bilayer of GaSe-type In2SSe (Se-In-In-S from the bottom) on GaSe-type In2SSe (S-In-In-Se from the bottom) midway between AbbA BaaB and AbbA CbbC stacking, sites labeled bottom to top, uppercase for anions and lowercase for cations | optB86b-vdW (remark: not checked against measurements; sensitive to the choice of valence shells) | E_rel vs. AbbA BaaB stacking 15.83 meV per unit cell | vertical separation between the closest atomic planes of neighboring layers 3.174 Å
bilayer of GaSe-type Ga2SSe (S-Ga-Ga-Se from the bottom) on GaS in AbbA AccA stacking, site order bottom to top, uppercase = anion, coherently strained layers | optB86b-vdW (remark: not checked against measurements; sensitive to the choice of valence shells) | E_rel vs. AbbA BaaB stacking 66.50 meV per unit cell | vertical separation between the closest atomic planes of neighboring layers 3.730 Å
a bilayer of GaSe-type GaInSe2 (Se-Ga-In-Se from the bottom) on GaSe-type GaInSe2 (Se-In-Ga-Se from the bottom) midway between AbbA BaaB and AbbA CbbC stacking, sites lettered from the bottom, anions in capitals | DFT (LDA) (remark: not checked against measurements) | E_rel vs. AbbA BaaB stacking 14.97 meV per unit cell | vertical separation between the closest atomic planes of neighboring layers 3.156 Å